| Formula | Case | Theory | Remark | Result |
|---|---|---|---|---|
| an isolated pair of neutral He and Na atoms | lowest electronic state found, head-on collision, by centre-of-mass energy | scalar-relativistic r2SCAN | not checked against measurements | distance of closest approach (at 1 eV) 1.581 Å; distance of closest approach (at 3 eV) 1.291 Å; distance of closest approach (at 10 eV) 1.008 Å; distance of closest approach (at 30 eV) 0.754 Å; distance of closest approach (at 100 eV) 0.454 Å; distance of closest approach (at 300 eV) 0.2724 Å |
| wurtzite AlN(0001) film sandwiched between two Mo(110) electrodes under short-circuit boundary conditions | 10 cation planes thick, bcc Mo strained to fit the film, abrupt single-domain model, at the interface that the polarization points away from | r2SCAN+rVV10 | not checked against measurements | areal density of contacts from the film's N to the electrode's Mo 21.6 per nm²; shortest length of contacts from the film's N to the electrode's Mo 2.16 Å; mean length of contacts from the film's N to the electrode's Mo 2.39 Å; areal density of contacts from the film's Al to the electrode's Mo 21.6 per nm²; shortest length of contacts from the film's Al to the electrode's Mo 2.72 Å; mean length of contacts from the film's Al to the electrode's Mo 2.97 Å |